Simulation summary

r2SCAN meta-GGA gives Pd7AgGe2 (space group No. 139) a number of 4p electrons per germanium atom in filled states of 2.6 and a centroid of the occupied Ge 4p PDOS (EF = 0) of -4.38 eV. r2SCAN meta-GGA gives BaLa2O4 (space group Cmcm) a G of 35.3 GPa, an E of 94.7 GPa, a Poisson ratio (ν) of 0.34, a crystal density of 6.18 g cm⁻³, a bulk modulus B of 98.2 GPa and a universal anisotropic index of 1.4. r2SCAN + SOC predicts that Ca2AsP (space group P-6m2) has a spin-orbit-induced spin splitting in the valence band of 0.00 meV and a spin splitting ΔCB of 0.00 meV. r2SCAN+rVV10 gives Sn2GeS4 (space group P21/m) a slope of Eg versus pressure of -139 meV/GPa, a theoretical ∂Eg/∂(ln V) of 2.93 eV and a bulk modulus B of 21.1 GPa.